Compound; Space group; System; Theory; Volume [Å^3/atom]
monoclinic Ag1 Hg2 In1 S3 Se1; Cm; -; HISS+SOC; 26
orthorhombic Mg1 Se3 Te1 Zn3; Amm2; biaxial ε∥ = +1.5%, (001) plane; PBEsol; 25
orthorhombic C1 Mn4 N1; Fdd2; -; PBEsol; 9
tetragonal ordered PbS0.4Se0.6; I4/mmm; -; vdW-DF2; 32